First-principles data

Task: estimate the ωB97M-V//ωB97X-D3(BJ) result for the gas-phase dissociation α-terpinene → C9H13 (SMILES C[CH]C1=CC=C(C)CC1) + CH3 (parent molecule: 1-isopropyl-4-methyl-1,3-cyclohexadiene) (remark: not checked against measurements).
Answer: bond dissociation energy (BDE) at 0 K 2.86 eV

Task: estimate the CCSD(T)//ωB97X-D3(BJ) result for dissociative electron capture by gaseous CFClBrI to give CClBrI + F⁻ (remark: not checked against measurements).
Answer: thermodynamic energy threshold E_thr at 0 K 1.02 eV

Q: What does HSE06 on r²SCAN geometries give for a Ga atom (bonded to 5 O; 3.29 Å from the defect) at interstitial H (charge +1; as a hydroxyl; nearest metals Zn at 2.2 Å, Zn at 2.4 Å, Zn at 2.7 Å, In at 2.7 Å and In at 2.9 Å) in amorphous InGaZnO4 (remark: such values missed their lab check; a learned potential made the glass)?
A: The nuclear quadrupole coupling constant C_Q of ⁷¹Ga is 14.2 MHz.

Q: What does r²SCAN+rVV10 give for cation-deficient rocksalt AlN with 12.5% Hf and 4.17% compensating vacancies on the cation sublattice (fully relaxed, single Al40Hf6N48 SQS) (remark: not checked against measurements)?
A: The a-axis length is 4.127 Å.

Task: estimate the scalar-relativistic r²SCAN result for the Ti + Te system (two neutral atoms in free space) (Ti → Te (at rest), vs. E_lab, classical scattering on the repulsive part of V(r), lowest state found) (remark: not checked against measurements).
Answer: Sn at 138 eV 259 eV Å², Sn at 413 eV 472 eV Å², Sn at 1375 eV 799 eV Å² and Sn at 4125 eV 1230 eV Å²

Q: What does r²SCAN ΔSCF on r²SCAN+rVV10 geometries give for a surface Ir atom (bonded to H and 9 Ir; level with the adsorbate-free surface's top heavy atom; one of 4 alike) beside reacted AsH3 (split into As (on Ir) and 3 × H (on Ir)) on pristine Ir(111) (coverage = 0.98/nm2) (remark: its lab check passed, but had no case like this; other products may be lower)?
A: The BE(Ir 4f7/2) relative to the Fermi edge with single-line experimental calibration is 60.36 eV, the Ir 4f7/2 BE shift from the substrate signal is -0.45 eV, the Ir 4f7/2 initial-state shift vs. the substrate line is -0.46 eV and the core-hole screening contribution to the Ir 4f7/2 BE shift relative to the substrate signal is 0.01 eV.

Q: What does ωB97M-V without VV10//ωB97X-D3(BJ) give for gaseous Ge(OMe)3 (name: trimethoxogermanium) (remark: not checked against measurements)?
A: The mean static electronic polarisability is 12.8 Å³.

Task: estimate the ωB97M-V//ωB97X-D3(BJ) result for gas-phase cleavage of the parent ion FeOBr⁺ into the fragment ion FeBr⁺ and atomic O (remark: not checked against measurements; unsure, as CCSD(T) disagrees; the double hybrid and the other functionals disagree).
Answer: D(0 K) 1.88 eV

Q: What does RPBE on r²SCAN+rVV10 geometries give for a ferroelectric o-phase (Pca21) Hf0.5Zr0.5O2 (111) layer between two grounded Ru (0001) contacts (ordered alloy, 6 cation layers thick, Ru (hcp) strained to the film's in-plane lattice, single-domain state, abrupt interfaces, polarization zero at cubic fluorite) (remark: the same calculation in r2SCAN+rVV10 missed its lab check; includes any change in the interface's bonding)?
A: The ferroelectric modulation of the electron barrier height (polarisation away from minus towards the electrode) is -0.19 eV.

Task: estimate the ωB97M-V/SMD//B3LYP-D4 result for the first transition state in the aqueous cleavage of the Si-N bond of Si(NH2)3-NH2 (a cluster model of silicon nitride) by HF with H3PO4 (3 further explicit waters, etchant at 1 mol/L, its parts already together, associative path; at this point: Si-F forms).
Answer: WBI(Si–N_leaving) 0.56, IAO net charge q(Si) of the central atom 1.79 e, charge of the departing N atom in the intrinsic atomic orbital basis -0.80 e and Wiberg bond order of the Si–F bond being formed 0.14

Q: What does ωB97M-V//ωB97X-D3(BJ) give for gaseous CF3CF=CHF (name: (Z)-1,2,3,3,3-pentafluoropropene) (remark: the ion is twisted about the double bond; the ion is at best metastable)?
A: The adiabatic electron affinity EA_ad is -0.04 eV.

Task: estimate the r2SCAN meta-GGA result for an O atom (bonded to 2 In and 1 Ga; 3.92 Å from the defect) at an O vacancy holding one H (charge +1; as H on metal; the missing O was bonded to 1 In and 2 Ga; nearest metals Ga at 1.7 Å, Ga at 1.9 Å, In at 2.2 Å, Ga at 3.4 Å and In at 3.4 Å) in amorphous phase of In-Ga-Zn-O with 1:4:1 cation stoichiometry (remark: not checked against measurements; a learned potential made the glass; without the cell's charged background, about 0.2 eV higher per unit of positive charge; with the core hole its sign may differ).
Answer: initial-state chemical shift of the O 1s binding energy from its mean in the defect-free film -0.86 eV and ΔEB(O 1s, initial state) with respect to the same site in the defect-free cell 0.08 eV

Task: estimate the CCSD(T)//ωB97X-D3(BJ) result for the polar dissociation of an isolated HfF3Cl molecule to HfF3⁺ and Cl⁻ by electron impact (remark: not checked against measurements).
Answer: thermodynamic energy threshold E_thr at 0 K 9.79 eV

Task: estimate the r2SCAN meta-GGA result for polar orthorhombic (Pca21) Hf0.5Zr0.5O2 with N on 6.25% of the anion sites and compensating vacancies on 3.12% of the O sites (stress-free, one quasi-random Hf16Zr16O58N4 cell, lowest unconstrained path found for polarization reversal in 32 formula units) (remark: not checked against measurements).
Answer: polarization switching barrier 39.3 meV per formula unit

Task: estimate the DFT-LDA result for wurtzite GaN with Be on 12.5% of the cation sites and Hf on 12.5% of the cation sites (stress-free, one quasi-random Ga36Be6Hf6N48 cell) (remark: not checked against measurements).
Answer: a-axis length 3.170 Å and lattice constant c 5.062 Å

Task: estimate the B2GP-PLYP-D3(BJ)//ωB97X-D3(BJ) result for the gas-phase dissociative ionization e⁻ + Ge(OH)(acac) → Ge(acac) + OH⁺ + 2 e⁻ (acac: acetylacetonato) (remark: not checked against measurements).
Answer: thermodynamic energy threshold E_thr at 0 K 17.39 eV